Simulation summary

Task: estimate the r2SCAN result for GdZnAlGe2 (space group P3m1).
Answer: total magnetic moment per atom 0.0 Bohr magnetons per atom

Q: What does r2SCAN+rVV10 give for Cs₂K₄SbP (space group #166)?
A: The total magnetic moment per atom is 0.0 Bohr magnetons per atom.

Task: estimate the r2SCAN+U result for monoclinic lutetium nickelate.
Answer: total magnetic moment per atom 0.2 Bohr magnetons per atom

Task: estimate the r2SCAN+rVV10 result for gadolinium oxide hydroxide (GdO(OH)) (space group #166).
Answer: total magnetic moment per atom 0.0 Bohr magnetons per atom

Task: estimate the PBE result for Rb₂CaFeH₆ (space group #225).
Answer: total magnetic moment per atom 0.0 Bohr magnetons per atom

Q: What does r2SCAN give for CsAgCl₂ (space group #66)?
A: The total magnetic moment per atom is 0.0 Bohr magnetons per atom.

Task: estimate the r2SCAN+rVV10 result for OsSBr₉ (space group #1).
Answer: total magnetic moment per atom 0.0 Bohr magnetons per atom

Q: What does r2SCAN give for Li9Ta3N8 (space group P-3m1)?
A: The total magnetic moment per atom is 0.0 Bohr magnetons per atom.

Task: estimate the r2SCAN result for Nb₂WC₃ (space group #193).
Answer: total magnetic moment per atom 0.0 Bohr magnetons per atom

Task: estimate the r2SCAN result for Mn2FeWO6 (space group R3).
Answer: total magnetic moment per atom 0.4 Bohr magnetons per atom

Q: What does r2SCAN+U give for Co₂UO₆ (space group #162)?
A: The total magnetic moment per atom is 0.0 Bohr magnetons per atom.

Task: estimate the r2SCAN+U result for LaAc₃Fe₄O₁₂ (space group #155).
Answer: total magnetic moment per atom 0.0 Bohr magnetons per atom